r²SCAN run on Ca2Sb2O7 (013) surface in Imma (remark: may be polar) finished: surface energy per unit area = 1.73 J/m2
r²SCAN+rVV10 run on Sr-Pt-Cd compound Sr2Pt2Cd in Immm, (101) facet finished: surface energy per unit area = 0.97 J/m2
r²SCAN run on Ba4SbCl5 (011) surface in Immm (remark: may be polar) finished: surface energy per unit area = 0.33 J/m2
r²SCAN run on Ta-Mo compound Ta3Mo in Immm, (114) facet finished: surface energy per unit area = 3.04 J/m2
r²SCAN+rVV10 run on magnesium cadmium zinc telluride MgCdZn2Te4 in I-42m, (102) facet finished: surface energy per unit area = 0.42 J/m2
r²SCAN run on iron nickel antimonide Fe2Ni9Sb in P-3m1, (0001) facet finished: surface energy per unit area = 1.57 J/m2
r²SCAN run on Mg-Rh-Cd compound Mg3Rh4Cd in R-3m, (10-17) facet finished: surface energy per unit area = 1.74 J/m2
GGA-PBEsol run on Ni-Rh-Ga compound Ni3RhGa4 in R3, (3-1-21) facet, no spin finished: surface energy per unit area = 1.65 J/m2
r²SCAN+rVV10 run on Sr3Ge2O7 in P21/c, (21-1) surface finished: surface energy per unit area = 0.96 J/m2
r²SCAN run on sodium lithium zinc oxide NaLiZn3O4 in Cm, (100) facet (remark: may be polar) finished: surface energy per unit area = 0.95 J/m2
r²SCAN run on cubic Na3SbSe4 (100) surface finished: surface energy per unit area = 0.24 J/m2
r²SCAN run on strontium aluminum silicide SrAlSi in P-6m2, (10-11) facet finished: surface energy per unit area = 0.74 J/m2